Simulation summary

PET-OMat-S (machine-learned potential) run on MgRuAs in P4/nmm, neutral Mg vacancy, 24-atom cell, from the pure elements finished: formation energy = 0.78 eV
DFT (LDA) run on MgSc2Al9 in P4/mmm, neutral Mg-on-Sc antisite, 48-atom cell, from the pure elements (remark: doubtful: it includes the strain energy of another functional's geometry) finished: formation energy = 2.34 eV
DFT (LDA) run on Y6CoSn2 in P31m, No. 157, neutral Y antisite on the Sn site, 27-atom cell, chemical potentials of the pure elements (remark: doubtful: it includes the strain energy of another functional's geometry) finished: formation energy = 2.05 eV
hybrid DFT (HSE06) run on Sr2Pt4Zn3Ga in P-4m2, No. 115, neutral Ga antisite on the Zn site (4-fold site), 30-atom cell, chemical potentials of the pure elements (remark: doubtful: it includes the strain energy of another functional's geometry) finished: formation energy = -0.39 eV
DFT (LDA) run on Ag2HgI4 in I-4, neutral Hg vacancy, 35-atom cell, from the pure elements (remark: doubtful: it includes the strain energy of another functional's geometry) finished: formation energy = 2.26 eV
PET-MAD-S 1.6 (machine-learned potential) run on Sr2MgZn4Si3 in P-4m2, neutral Sr vacancy, 30-atom cell, from the pure elements finished: formation energy = 2.96 eV
PET-OMat-S (machine-learned potential) run on Rb2MnCl5Br in I4mm, No. 107, neutral Cl antisite on the Br site, 36-atom cell, chemical potentials of the pure elements finished: formation energy = -0.49 eV
PET-MAD-S 1.6 (machine-learned potential) run on ZrNb2N3 in R32, neutral Zr vacancy, 48-atom cell, from the pure elements finished: formation energy = 2.97 eV